DFT results

Formula & Space group & System & Functional & Result \\
\hline
PtSeS & P3m1 & - & r2SCAN+D3(BJ) & mean atomic volume 20 Å^3/atom \\
Hf3ScGe4Sb4 & I4mm & - & GGA-PBEsol & ΔE_f -0.6 eV/atom \\
CsGaP (100) & Immm & film 7.7 angstroms in thickness & HSE06 & VBM depth below vacuum 3.9 eV \\
Ba4Zn4N & I4/mmm & neutral Vac_N, 36-atom host supercell & r2SCAN+D4+SOC & average DOS within approximately ±0.4 eV of the Fermi level 0.724 states/eV per atom \\